{"formula": "AlFe₂O₄ spinel", "sg": "Fd3̄m, #227", "case": "[001]–[110] shear strain: +2.4%", "xc": "PBEsol", "mean nearest-neighbour distance [angstrom]": 1.874, "minimum first-shell coordination distance d_min of Fe [angstrom]": 2.065, "distance from Fe to its farthest first-shell neighbor [angstrom]": 2.076}
{"formula": "spinel cobalt chromite", "sg": "Fd3̄m, #227", "xc": "PBE", "max. atomic spin moment ms [Bohr magnetons]": 2.713}
{"formula": "vanadium-gallium", "sg": "Cmmm, #65", "expt.": "V3Ga (phase not stated): band gap 0 eV (a metal, no gap)", "xc": "r2SCAN", "calculated bandgap energy [eV]": 0.00}
{"formula": "LiAlO2", "sg": "P41212", "case": "+1.6% biaxial strain in the (001) plane", "xc": "LDA", "effective mass of electrons [m_0]": 0.48}
{"formula": "ReSSe", "sg": "R3m, #160", "xc": "LDA", "volume per atom [Å³ per atom]": 17.6}
{"formula": "VTiW₂O₈", "sg": "Cmm2, #35", "xc": "r2SCAN", "calculated bandgap energy [eV]": 0.00}
{"formula": "ordered PbS₀.₂₅Se₀.₇₅", "sg": "Pmm2, #25", "xc": "LDA", "remark": "doubtful; without LO-TO splitting", "top zone-centre optical mode [cm^-1]": 181}
{"formula": "TaTiHfN₃", "sg": "P3̄m1, #164", "case": "33% unlike-species pairs, P3̄m1 ordering", "xc": "LDA", "density of states within about 0.4 eV of the Fermi energy [states/eV per atom]": 0.376, "polycrystalline shear modulus in the Voigt-Reuss-Hill approximation [GPa]": 179.4, "E_VRH [GPa]": 454.5, "maximum zone-centre phonon frequency ω_max of the modelled cell [cm^-1]": 584.3, "energy relative to the P3m1 ordering [meV per atom]": 0.267, "Poisson's ratio from the Hill-averaged bulk and shear moduli": 0.267}
{"formula": "NiCoTiSi₆", "sg": "I4mm, #107", "case": "+4.5% uniaxial strain parallel to [100]", "xc": "PBE", "unit-cell parameter c [angstrom]": 18.77, "ρ [g/cc]": 4.234, "mean nearest-neighbour distance [angstrom]": 2.361, "minimum first-shell coordination distance d_min of Co [angstrom]": 2.273, "distance from Co to its farthest first-shell neighbor [angstrom]": 2.373, "strain averaged over the two transverse directions [%]": -1.185}
{"formula": "ordered W₀.₅Mo₀.₅S₂", "case": "sheet", "xc": "PBE", "ionization potential (IP) [eV]": 5.84}
{"formula": "GaAlAsSb", "sg": "R3m", "xc": "HSE06+D3(BJ)", "calculated bandgap energy [eV]": 1.14}
{"formula": "HgP₂Cr₂O₈", "sg": "Fddd, #70", "xc": "r2SCAN", "max. atomic spin moment ms [Bohr magnetons]": 3.650}